| crystal | space group | method | result | measured |
|---|---|---|---|---|
| CsNaLa3F11 | P1 | DFT (PBE) | magnetic moment 0.0 μB/atom | - |
| Tl3AsO4 | P63 | HSE06 hybrid DFT | calculated band gap 3.4 eV | - |
| RhNiCr | Amm2 | r2SCAN meta-GGA | largest atomic moment 2.68 μB; magnetisation 0.00 T; size of the spin polarisation at Fermi level 0.0 %; lead of parallel spins over the best other order -116 meV per magnetic atom | - |
| NaHSO4 | P1 | r2SCAN meta-GGA | density 2.52 g/cm³; cohesive energy 4.13 eV/atom | NaHSO4 (P-1): density 2.435 g/cm³ (286 K), cohesive energy 651.4 kcal/mol (standard atomization enthalpy) |
| Ca2CrReO6 | P21/c | r2SCAN meta-GGA | volume 11 Å³/atom | - |
| LiFe2Cl5 | I41/amd | r2SCAN+U+rVV10 | largest altermagnetic splitting 0.25 eV; mean altermagnetic splitting 0.035 eV; lead of the best altermagnetic order over the best other 1.5 meV per magnetic atom | - |
| ZrNS | P-3m1 | r2SCAN+rVV10 | volume 16 Å³/atom | - |
| IrOsHfY | P4mm | DFT (PBE) | volume 19 Å³/atom | - |